First-principles data

HSE06 on r2SCAN geometries gives a Ga atom (with a share of the trapped electrons; neighbours O at 1.90, 1.93 and 1.94 Å; nearest metal Ga at 2.63 Å; 1.68 Å from the defect) at an O vacancy (charge 0; the missing O was bonded to 3 Ga; nearest metals Ga at 1.6 Å, Ga at 1.7 Å, Ga at 2.3 Å, Ga at 3.2 Å and Ga at 3.3 Å) in amorphous oxide of Ga and Zn in the atomic ratio 5:1 (remark: such values missed their lab check; a learned potential made the glass; includes a lasting rearrangement of the glass) a quadrupole coupling C_Q of ⁷¹Ga of -16.5 MHz and a field-gradient asymmetry η of 0.38.

LAK on r2SCAN geometries predicts that a Ga atom (bonded to 5 O; 3.80 Å from the defect) at interstitial H (charge -1; as H on metal; nearest metals Ga at 1.5 Å, Ga at 1.7 Å, Ga at 2.9 Å, In at 3.0 Å and In at 3.3 Å) in amorphous oxide of In and Ga in the atomic ratio 1:1 (remark: such values missed their lab check; a learned potential made the glass; usually not the lowest form at this charge) has a quadrupole coupling C_Q of ⁷¹Ga of -15.1 MHz.

HSE06 on r2SCAN geometries predicts that a Ga atom (bonded to 4 O; 3.07 Å from the defect) at interstitial H (charge -1; as H on metal; nearest metals Zn at 1.7 Å, Zn at 1.8 Å, Zn at 2.9 Å, Zn at 3.0 Å and Ga at 3.1 Å) in amorphous oxide of Ga and Zn in the atomic ratio 1:5 (remark: such values missed their lab check; a learned potential made the glass; usually not the lowest form at this charge) has a quadrupole coupling C_Q of ⁷¹Ga of -13.1 MHz.

r²SCAN gives a Ga atom (bonded to 4 O; 3.88 Å from the defect) at an O vacancy (charge 0; the missing O was bonded to 2 In, 1 Ga and 1 Zn; nearest metals In at 1.7 Å, In at 1.9 Å, Zn at 2.6 Å, Ga at 3.2 Å and Ga at 3.3 Å) in amorphous In-Ga-Zn oxide (In:Ga:Zn = 5:1:3) (remark: such values missed their lab check; a learned potential made the glass) a quadrupole coupling C_Q of ⁷¹Ga of -11.0 MHz and a field-gradient asymmetry η of 0.89.